DFT results

| formula | symmetry | method | K0 [GPa] |
|---|---|---|---|
| MnFe5 | P2/m | MACE-MPA-0 (machine-learned potential) | 144 |
| Sn3SiS8 | C2 | PET-OMAD-S (machine-learned potential) | 14 |
| Ga₄Sb₃As | P-43m, cubic | PET-OMAD-S (machine-learned potential) | 52 |
| SnPtS₄ | P2/m, monoclinic | PET-OMat-S+D3(BJ) (machine-learned potential) | 48 |